| crystal | space group | case | theory | remark | result |
|---|---|---|---|---|---|
| Ag2Au6GaSb | C2 | - | HISS | - | DOS within ~0.2 eV of E_F 0.206 states/eV per atom |
| V3CrC2N2 | P-6m2, no. 187 | - | DFT-PBEsol | - | magnetic moment 0.06 μB/atom |
| Mo3V | Fm-3m, no. 225 | P = 5 GPa | SG4 | - | volume per atom 14.5 Å³ per atom |
| CrCo6Sn | P4/mmm | - | DFT-PBEsol | doubtful | magnetic moment 0.49 μB/atom |